{"formula": "monoclinic FeO₁₂Ru₂Sr₆", "sg": "C2/m, #12", "xc": "r2SCAN+U", "number of 3d electrons per iron atom in filled states": 5.7, "EF-referenced center of mass of the occupied Fe 3d partial DOS [eV]": -6.75, "number of 4d electrons per ruthenium atom in filled states": 5.7, "EF-referenced center of mass of the occupied Ru 4d partial DOS [eV]": -4.82, "number of 2p electrons per oxygen atom in filled states": 5.2, "EF-referenced center of mass of the occupied O 2p partial DOS [eV]": -3.78}
{"formula": "orthorhombic AuHfZn₃", "sg": "Pnma, #62", "xc": "r²SCAN", "real dielectric function ε1(633 nm)": -1.7, "absorptive part ε2 of the complex permittivity for 633 nm light": 25}